Calculated properties

hexagonal La2O3, nitrogen–nitrogen defect pair (N_O–N_O), charge -1, spin 1/2, on the O site with 6 La at a mean 2.73 Å and the O site with 4 La at a mean 2.39 Å, about Cs symmetry, nucleus: La with 6 O at 2.37 to 2.76 Å and 1 N at 2.75 Å, 2.75 Å from the atom with the most spin by hybrid DFT (HSE06) (remark: this charge is never the stable one; the isotropic part lacks core polarization) → isotropic ¹³⁹La hyperfine coupling a -20.5 MHz, axial ¹³⁹La hyperfine coupling b (A∥ = a + 2b) -2.20 MHz